bare α-Al2O3(0001), surface Al atom (bonded to 5 O; 1.4 Å below the adsorbate-free surface's top heavy atom) beside reacted Ta(NMe2)5 (split into C8H24N4Ta (on Al and O) and C2H6N (on Al)), coverage 0.73 per nm² | r2SCAN on r2SCAN+rVV10 geometries (remark: other products may be lower) | ground-state QTAIM charge of Al 2.50 e | Al Bader charge (core-hole state, incl. hole charge) 2.95 e